TaCo2Al (P4/mmm) by SevenNet-0 (machine-learned potential) -> B_0 186 GPa
trigonal MgZn2O3 (P3m1), (10-10) in-plane biaxial strain of +1.5%, no out-of-plane cell relaxation by rigid-ion Morse (force field) -> strain energy 4.677 meV atom⁻¹, average in-plane stress (σ_xx + σ_yy)/2 (tensile > 0) 4.093 GPa
α-cesium lead iodide (Pm-3m), pressure: 3 GPa by PBE (remark: without LO-TO splitting) -> highest optical phonon frequency at Γ 116 cm-1
triclinic cesium strontium bromide (P1) by HSE06@PBE -> computed bandgap energy 5.27 eV